- Cu2AuGaSe4 (I-42m, no. 121): r2SCAN absorptive part of the interband relative permittivity at 3 eV 3.1, absorptive part of the interband relative permittivity at 5 eV 7.8
- Cs2TiNb6O18 (P-3m1, no. 164): r2SCAN electron effective mass m* 1.40 mₑ
- TiRhPdZn (F-43m, no. 216): r2SCAN computed E_g 0.00 eV
- MnMoN2 (P63/mmc, no. 194): r2SCAN mean atoms-in-molecules (AIM) charge on Mn 1.40 e, mean atoms-in-molecules (AIM) charge on Mo 1.68 e, mean atoms-in-molecules (AIM) charge on N -1.54 e
- Rb2Hg2Te2Se (C2/m, no. 12): r2SCAN+rVV10 shifted to the HSE06 gap static refractive index n(0) 2.75, ion-clamped dielectric constant 7.55, refractive index at a wavelength of 589 nm 3.06, optical birefringence (λ → ∞) 0.481, double refraction for 589 nm light 0.624, direct-transition absorption onset at α = 1 × 10⁴ cm⁻¹ 1.37 eV
- ScAu2Zn3 (P6/mmm, no. 191): r2SCAN V_zz at the Sc nucleus 4.05 ×10²¹ V/m², EFG asymmetry parameter η at the Sc site 0.00, magnitude of C_Q(Sc) 21.5 MHz, Sc NQR frequency ν_NQR (highest line) 4.62 MHz, V_zz at the Zn nucleus 5.06 ×10²¹ V/m², EFG asymmetry parameter η at the Zn site 0.55
- Y2ScAuN (P4/mmm): r2SCAN elastic stiffness C11 199 GPa, elastic stiffness C12 42.1 GPa, elastic stiffness C13 62.3 GPa, elastic stiffness C33 243 GPa, elastic stiffness C44 60.0 GPa, elastic stiffness C66 65.5 GPa
- ScZr2Zn (Cm, no. 8): r2SCAN mean atoms-in-molecules (AIM) basin volume for Sc 13.5 Å^3, mean atoms-in-molecules (AIM) basin volume for Zr 23.5 Å^3, mean atoms-in-molecules (AIM) basin volume for Zn 23.5 Å^3